DFT results

With r2SCAN meta-GGA, we obtain for La3MgIr2 in No. 72 an intraband plasma frequency of 2.52 eV, a Fermi-surface rms average of vF of 3.41 ×10⁵ m/s, a product of resistivity and mean free path of 29.6 ×10⁻¹⁶ Ω m², an ωp,min of 2.06 eV, a max. plasma freq. of 3.07 eV and a resistivity scaling figure of merit ρλ for the best axis of 22.7 ×10⁻¹⁶ Ω m².
With r2SCAN meta-GGA, we obtain for ZrPd4As2 in P42/mnm an intraband plasma frequency of 3.70 eV, a Fermi-surface rms average of vF of 3.25 ×10⁵ m/s, a product of resistivity and mean free path of 13.8 ×10⁻¹⁶ Ω m², an ωp,min of 3.42 eV, a max. plasma freq. of 4.19 eV and a resistivity scaling figure of merit ρλ for the best axis of 10.1 ×10⁻¹⁶ Ω m².
Calculations on BaRhPt in Imma with r2SCAN meta-GGA yield an intraband plasma frequency of 3.95 eV, a Fermi-surface rms average of vF of 5.04 ×10⁵ m/s, a product of resistivity and mean free path of 16.8 ×10⁻¹⁶ Ω m², an ωp,min of 3.80 eV, a max. plasma freq. of 4.22 eV and a resistivity scaling figure of merit ρλ for the best axis of 15.4 ×10⁻¹⁶ Ω m².
Calculations on Ba5LaSe6 in C2/m with r²SCAN+rVV10 yield an intraband plasma frequency of 2.29 eV, a Fermi-surface rms average of vF of 5.26 ×10⁵ m/s, a product of resistivity and mean free path of 50.8 ×10⁻¹⁶ Ω m², an ωp,min of 2.13 eV, a max. plasma freq. of 2.51 eV and a resistivity scaling figure of merit ρλ for the best axis of 42.8 ×10⁻¹⁶ Ω m².
With r2SCAN meta-GGA, we obtain for Mg8Ag2In in No. 12 an intraband plasma frequency of 5.77 eV, a Fermi-surface rms average of vF of 8.84 ×10⁵ m/s, a product of resistivity and mean free path of 14.1 ×10⁻¹⁶ Ω m², an ωp,min of 5.20 eV, a max. plasma freq. of 6.36 eV and a resistivity scaling figure of merit ρλ for the best axis of 11.7 ×10⁻¹⁶ Ω m².
Calculations on Sc2Fe2B2C in No. 12 with r2SCAN meta-GGA yield an intraband plasma frequency of 3.07 eV, a Fermi-surface rms average of vF of 3.33 ×10⁵ m/s, a product of resistivity and mean free path of 18.5 ×10⁻¹⁶ Ω m², an ωp,min of 1.48 eV, a max. plasma freq. of 4.29 eV and a resistivity scaling figure of merit ρλ for the best axis of 10.4 ×10⁻¹⁶ Ω m².
With r2SCAN meta-GGA, we obtain for FeSb2 in No. 58 an intraband plasma frequency of 1.28 eV, a Fermi-surface rms average of vF of 2.59 ×10⁵ m/s, a product of resistivity and mean free path of 88.6 ×10⁻¹⁶ Ω m², an ωp,min of 1.13 eV, a max. plasma freq. of 1.53 eV and a resistivity scaling figure of merit ρλ for the best axis of 62.5 ×10⁻¹⁶ Ω m².
Calculations on D0a MoNi3 with r2SCAN meta-GGA yield an intraband plasma frequency of 3.90 eV, a Fermi-surface rms average of vF of 2.94 ×10⁵ m/s, a product of resistivity and mean free path of 10.4 ×10⁻¹⁶ Ω m², an ωp,min of 2.40 eV, a max. plasma freq. of 5.69 eV and a resistivity scaling figure of merit ρλ for the best axis of 4.84 ×10⁻¹⁶ Ω m².
Calculations on ordered W0.0625Mo0.9375 in No. 65 with r2SCAN meta-GGA yield an intraband plasma frequency of 8.14 eV, a Fermi-surface rms average of vF of 8.63 ×10⁵ m/s, a product of resistivity and mean free path of 6.80 ×10⁻¹⁶ Ω m², an ωp,min of 8.06 eV, a max. plasma freq. of 8.23 eV and a resistivity scaling figure of merit ρλ for the best axis of 6.61 ×10⁻¹⁶ Ω m².
With r2SCAN meta-GGA, we obtain for LaRuSn in Pnma an intraband plasma frequency of 2.58 eV, a Fermi-surface rms average of vF of 3.11 ×10⁵ m/s, a product of resistivity and mean free path of 24.6 ×10⁻¹⁶ Ω m², an ωp,min of 2.16 eV, a max. plasma freq. of 3.10 eV and a resistivity scaling figure of merit ρλ for the best axis of 17.6 ×10⁻¹⁶ Ω m².
With r2SCAN meta-GGA, we obtain for Cr3Rh4Si in No. 139 an intraband plasma frequency of 3.18 eV, a Fermi-surface rms average of vF of 2.79 ×10⁵ m/s, a product of resistivity and mean free path of 15.5 ×10⁻¹⁶ Ω m², an ωp,min of 2.58 eV, a max. plasma freq. of 3.44 eV and a resistivity scaling figure of merit ρλ for the best axis of 13.3 ×10⁻¹⁶ Ω m².
Calculations on HfNbPd in No. 129 with r2SCAN meta-GGA yield an intraband plasma frequency of 4.27 eV, a Fermi-surface rms average of vF of 4.27 ×10⁵ m/s, a product of resistivity and mean free path of 12.4 ×10⁻¹⁶ Ω m², an ωp,min of 4.07 eV, a max. plasma freq. of 4.36 eV and a resistivity scaling figure of merit ρλ for the best axis of 11.5 ×10⁻¹⁶ Ω m².
Calculations on BaLaZn10 in No. 47 with r2SCAN meta-GGA yield an intraband plasma frequency of 4.37 eV, a Fermi-surface rms average of vF of 6.34 ×10⁵ m/s, a product of resistivity and mean free path of 17.3 ×10⁻¹⁶ Ω m², an ωp,min of 3.67 eV, a max. plasma freq. of 5.27 eV and a resistivity scaling figure of merit ρλ for the best axis of 12.5 ×10⁻¹⁶ Ω m².
With r2SCAN meta-GGA, we obtain for Pt5Al2Ge in No. 55 an intraband plasma frequency of 4.19 eV, a Fermi-surface rms average of vF of 4.90 ×10⁵ m/s, a product of resistivity and mean free path of 15.4 ×10⁻¹⁶ Ω m², an ωp,min of 3.82 eV, a max. plasma freq. of 4.81 eV and a resistivity scaling figure of merit ρλ for the best axis of 12.7 ×10⁻¹⁶ Ω m².
With r2SCAN meta-GGA, we obtain for Y2In3Ga2 in Cmmm an intraband plasma frequency of 4.60 eV, a Fermi-surface rms average of vF of 6.14 ×10⁵ m/s, a product of resistivity and mean free path of 16.4 ×10⁻¹⁶ Ω m², an ωp,min of 3.44 eV, a max. plasma freq. of 5.72 eV and a resistivity scaling figure of merit ρλ for the best axis of 11.7 ×10⁻¹⁶ Ω m².
With r2SCAN meta-GGA, we obtain for Zr2FeGa8 in No. 123 an intraband plasma frequency of 3.86 eV, a Fermi-surface rms average of vF of 4.54 ×10⁵ m/s, a product of resistivity and mean free path of 16.4 ×10⁻¹⁶ Ω m², an ωp,min of 3.70 eV, a max. plasma freq. of 3.93 eV and a resistivity scaling figure of merit ρλ for the best axis of 15.9 ×10⁻¹⁶ Ω m².
Calculations on TiPd3Sn in No. 63 with r2SCAN meta-GGA yield an intraband plasma frequency of 3.73 eV, a Fermi-surface rms average of vF of 4.66 ×10⁵ m/s, a product of resistivity and mean free path of 17.2 ×10⁻¹⁶ Ω m², an ωp,min of 1.68 eV, a max. plasma freq. of 4.42 eV and a resistivity scaling figure of merit ρλ for the best axis of 12.3 ×10⁻¹⁶ Ω m².
Calculations on ZrPTe in No. 129 with r²SCAN+rVV10 yield an intraband plasma frequency of 4.28 eV, a Fermi-surface rms average of vF of 8.50 ×10⁵ m/s, a product of resistivity and mean free path of 23.3 ×10⁻¹⁶ Ω m², an ωp,min of 1.15 eV, a max. plasma freq. of 5.18 eV and a resistivity scaling figure of merit ρλ for the best axis of 15.9 ×10⁻¹⁶ Ω m².
With r2SCAN meta-GGA, we obtain for LaNi2Bi2 in P4/nmm an intraband plasma frequency of 3.53 eV, a Fermi-surface rms average of vF of 4.94 ×10⁵ m/s, a product of resistivity and mean free path of 20.7 ×10⁻¹⁶ Ω m², an ωp,min of 2.87 eV, a max. plasma freq. of 3.82 eV and a resistivity scaling figure of merit ρλ for the best axis of 17.6 ×10⁻¹⁶ Ω m².
With r2SCAN meta-GGA, we obtain for ZrCo4Zn in No. 216 an intraband plasma frequency of 3.86 eV, a Fermi-surface rms average of vF of 2.52 ×10⁵ m/s, a product of resistivity and mean free path of 9.42 ×10⁻¹⁶ Ω m² and a transport spin polarisation of 14 %.
Calculations on LaSnSb2 in No. 123 with r²SCAN+rVV10 yield an intraband plasma frequency of 6.79 eV, a Fermi-surface rms average of vF of 9.11 ×10⁵ m/s, a product of resistivity and mean free path of 10.4 ×10⁻¹⁶ Ω m², an ωp,min of 5.92 eV, a max. plasma freq. of 7.19 eV and a resistivity scaling figure of merit ρλ for the best axis of 9.42 ×10⁻¹⁶ Ω m².
With r2SCAN meta-GGA, we obtain for Sr2Ir3Sn in No. 166 an intraband plasma frequency of 3.66 eV, a Fermi-surface rms average of vF of 4.25 ×10⁵ m/s, a product of resistivity and mean free path of 16.8 ×10⁻¹⁶ Ω m², an ωp,min of 3.42 eV, a max. plasma freq. of 4.10 eV and a resistivity scaling figure of merit ρλ for the best axis of 14.9 ×10⁻¹⁶ Ω m².
With r2SCAN meta-GGA, we obtain for Sr2Zn2Ga3 in C2/m an intraband plasma frequency of 3.92 eV, a Fermi-surface rms average of vF of 5.39 ×10⁵ m/s, a product of resistivity and mean free path of 19.5 ×10⁻¹⁶ Ω m², an ωp,min of 2.30 eV, a max. plasma freq. of 5.12 eV and a resistivity scaling figure of merit ρλ for the best axis of 13.0 ×10⁻¹⁶ Ω m².
With r2SCAN meta-GGA, we obtain for Hf2Co2Al in Cmmm an intraband plasma frequency of 3.19 eV, a Fermi-surface rms average of vF of 3.66 ×10⁵ m/s, a product of resistivity and mean free path of 18.9 ×10⁻¹⁶ Ω m², an ωp,min of 1.76 eV, a max. plasma freq. of 3.85 eV and a resistivity scaling figure of merit ρλ for the best axis of 13.3 ×10⁻¹⁶ Ω m².
Calculations on NiPt2F11 in No. 72 with r²SCAN+U+rVV10 yield an intraband plasma frequency of 0.68 eV, a Fermi-surface rms average of vF of 0.56 ×10⁵ m/s, a product of resistivity and mean free path of 66.5 ×10⁻¹⁶ Ω m², an ωp,min of 0.53 eV, a max. plasma freq. of 0.77 eV and a resistivity scaling figure of merit ρλ for the best axis of 54.1 ×10⁻¹⁶ Ω m².
With r2SCAN meta-GGA, we obtain for Ge13Si18P in No. 6 an intraband plasma frequency of 1.62 eV, a Fermi-surface rms average of vF of 4.79 ×10⁵ m/s, a product of resistivity and mean free path of 105 ×10⁻¹⁶ Ω m², an ωp,min of 0.51 eV, a max. plasma freq. of 2.37 eV and a resistivity scaling figure of merit ρλ for the best axis of 62.0 ×10⁻¹⁶ Ω m².
Calculations on Sr3Rh3P in No. 12 with r2SCAN meta-GGA yield an intraband plasma frequency of 2.06 eV, a Fermi-surface rms average of vF of 2.88 ×10⁵ m/s, a product of resistivity and mean free path of 36.0 ×10⁻¹⁶ Ω m², an ωp,min of 1.84 eV, a max. plasma freq. of 2.43 eV and a resistivity scaling figure of merit ρλ for the best axis of 28.1 ×10⁻¹⁶ Ω m².
Calculations on PuGe3 in No. 221 with r2SCAN meta-GGA yield an intraband plasma frequency of 4.05 eV, a Fermi-surface rms average of vF of 3.73 ×10⁵ m/s and a product of resistivity and mean free path of 13.4 ×10⁻¹⁶ Ω m².
Calculations on Sc2MgZr2 in P-3m1 with r2SCAN meta-GGA yield an intraband plasma frequency of 2.47 eV, a Fermi-surface rms average of vF of 2.85 ×10⁵ m/s, a product of resistivity and mean free path of 24.5 ×10⁻¹⁶ Ω m², an ωp,min of 0.84 eV, a max. plasma freq. of 2.97 eV and a resistivity scaling figure of merit ρλ for the best axis of 17.2 ×10⁻¹⁶ Ω m².
Calculations on Sc2Zr2CBi2 in No. 139 with r2SCAN meta-GGA yield an intraband plasma frequency of 2.98 eV, a Fermi-surface rms average of vF of 3.10 ×10⁵ m/s, a product of resistivity and mean free path of 19.0 ×10⁻¹⁶ Ω m², an ωp,min of 2.36 eV, a max. plasma freq. of 3.25 eV and a resistivity scaling figure of merit ρλ for the best axis of 16.1 ×10⁻¹⁶ Ω m².
With r2SCAN meta-GGA, we obtain for CoNi2Pt3 in Cmmm an intraband plasma frequency of 6.13 eV, a Fermi-surface rms average of vF of 4.50 ×10⁵ m/s, a product of resistivity and mean free path of 7.79 ×10⁻¹⁶ Ω m², an ωp,min of 5.58 eV, a max. plasma freq. of 6.40 eV and a resistivity scaling figure of merit ρλ for the best axis of 6.93 ×10⁻¹⁶ Ω m².
Calculations on Hf2Pt3Cu in No. 99 with r2SCAN meta-GGA yield an intraband plasma frequency of 4.70 eV, a Fermi-surface rms average of vF of 7.07 ×10⁵ m/s, a product of resistivity and mean free path of 16.4 ×10⁻¹⁶ Ω m², an ωp,min of 3.89 eV, a max. plasma freq. of 5.06 eV and a resistivity scaling figure of merit ρλ for the best axis of 14.0 ×10⁻¹⁶ Ω m².